Calculated properties

HSE06 ΔSCF on r²SCAN+rVV10 geometries gives a C atom (in a molecule with no bond to the surface; bonded to 3 H and O; one of 3 alike) of intact adsorbed B(OMe)3 on α-cristobalite SiO2(101) with 4.9 single silanols per nm² (coverage 0.61 per nm²) (remark: not checked against measurements) a core-level C 1s binding-energy shift (relative to C bonded to 3 H and O in gaseous B(OMe)3) of 0.20 eV.
PBEsol ΔSCF on r²SCAN+rVV10 geometries predicts that a C atom (in C12H33HfN4; bonded to 2 H, N and C; C-N 1.45 Å, C-C 1.52 Å; one of 3 alike) of reacted Hf(NEtMe)4 (turned into C12H33HfN4 (with H from the slab, on O)) on amorphous HfO2 surface at a coverage of 6.7 OH per nm² (adsorbed at a surface density of 0.42 × 10¹⁴ per cm²) (remark: not checked against measurements; one small patch, and a learned potential made the glass; other products may be lower) has a shift in C 1s core binding energy relative to carbon attached to 2 H, N and another C in Hf(NMeEt)4 gas of -0.90 eV.
PBEsol ΔSCF on r²SCAN+rVV10 geometries gives a C atom (in C5H7O2; bonded to O and 2 C; one of 2 alike) of reacted acetylacetone (enol) (split into C5H7O2 (on Al) and H (on O)) on bare amorphous Al2O3 (coverage 0.90 per nm²) (remark: not checked against measurements; one small patch, and a learned potential made the glass; other products may be lower; less sure, as electrons probably drifted into a level that the hole pulls down) a C 1s CLS relative to the C bonded to O and 2 C in gas-phase acetylacetone (Hacac), with C–O bond 1.25 Å and C–C bonds 1.43 to 1.50 Å of 0.34 eV.